According to transition-state theory on r²SCAN+rVV10, Mo(CO)6 adsorbed on a full inhibitor layer of 3-hexyne (bound by hexyne → C6H9* + ½ H2; 2.8 per nm²) on clean (100)-oriented TiN surface (1.78 nm² cell, gas at 10 Pa) (remark: not checked against measurements; its electronic state is in doubt; with estimated vibrations) has a log10(θ) at adsorption-desorption equilibrium for the intact molecule, 250 °C, reactions ignored of -8.1.
According to transition-state theory on optB88-vdW//r²SCAN+rVV10, tetrakis(dimethylamido)hafnium adsorbed on a full inhibitor layer of butylsilane (bound by SiH3(nBu) → SiC4H10* + H2; 6.3 per nm²), less one molecule per cell, on Ru(0001) (clean surface) (1.57 nm² cell, gas at 10 Pa) (remark: not checked against measurements; the reference layer relaxed to a lower form; with estimated vibrations) has a log10(θ) at adsorption-desorption equilibrium for the intact molecule, 250 °C, reactions ignored of -8.0.
According to transition-state theory on rev-vdW-DF2//r²SCAN+rVV10, butanethiol adsorbed on OH-covered m-HfO₂(1̄11) (terminal hydroxyls: 2.3 nm⁻², bridging hydroxyls: 2.3 nm⁻²) (1.31 nm² cell, gas at 10 Pa) (remark: not checked against measurements) has a log10(θ) at adsorption-desorption equilibrium for the intact molecule, 250 °C, reactions ignored of -4.3.
According to transition-state theory on optB88-vdW//r²SCAN+rVV10, trichloro(cyclopentadienyl)hafnium adsorbed on a full inhibitor layer of butanethiol (bound by BuSH → C4H9S* + ½ H2; 6.1 per nm²) on W(110) (clean surface) (1.48 nm² cell, gas at 10 Pa) (remark: not checked against measurements; with estimated vibrations) has a log10(θ) at adsorption-desorption equilibrium for the intact molecule, 250 °C, reactions ignored of -10.5.
At the transition-state theory on optB88-vdW//r²SCAN+rVV10 level, HfCl4 adsorbed on a full inhibitor layer of 1,3-diisopropylimidazol-2-ylidene (bound by IiPr → IiPr*; 1.3 per nm²), less one molecule per cell, on Cu(111) (clean surface) (1.48 nm² cell, gas at 10 Pa) (remark: not checked against measurements; with estimated vibrations) shows a log10(θ) at adsorption-desorption equilibrium for the intact molecule, 250 °C, reactions ignored of -1.3.
At the transition-state theory on HSE06-D3(BJ)//r²SCAN+rVV10 level, tris(cyclopentadienyl)lanthanum adsorbed on a full inhibitor layer of (dimethylamino)trimethylsilane (bound by SiMe3(NMe2) + H* → SiC3H9* + C2H7N; 2.8 per nm²) on amorphous SiO₂ with 4.1 OH/nm² (1.45 nm² cell, gas at 10 Pa) (remark: not checked against measurements; one patch of a glass that a learned potential made; the slab has a lower form; with estimated vibrations) shows a log10(θ) at adsorption-desorption equilibrium for the intact molecule, 250 °C, reactions ignored of -5.5.